Crystal	Symmetry	Theory	Result
Fe7Cu	Fm-3m	SevenNet-l3i5 (machine-learned potential)	shear modulus (Hill average) 33.40 GPa; Young's modulus (Hill average) 90.62 GPa; elastic constant C11 112.2 GPa; elastic constant C12 101.7 GPa; elastic constant C44 87.80 GPa; Poisson's ratio (Hill average) 0.356
Cd6TiO8	Fm-3m	SevenNet-0 (machine-learned potential)	shear modulus (Hill average) 36.88 GPa; Young's modulus (Hill average) 100.8 GPa; elastic constant C11 167.4 GPa; elastic constant C12 104.2 GPa; elastic constant C44 40.87 GPa; Poisson's ratio (Hill average) 0.366
orthorhombic MgCu2GeTe4	Amm2, orthorhombic	SevenNet-l3i5 (machine-learned potential)	shear modulus (Hill average) 12.83 GPa; Young's modulus (Hill average) 34.94 GPa; Poisson's ratio (Hill average) 0.362; longitudinal speed of sound in a polycrystal 3.399 km/s; transverse speed of sound in a polycrystal 1.580 km/s; elastic Debye temperature 171.1 K
TiNbMo5	Fmm2	MACE-MPA-0 (machine-learned potential)	shear modulus (Hill average) 83.27 GPa; Young's modulus (Hill average) 225.0 GPa; Poisson's ratio (Hill average) 0.351; longitudinal speed of sound in a polycrystal 6.297 km/s; transverse speed of sound in a polycrystal 3.019 km/s; elastic Debye temperature 400.1 K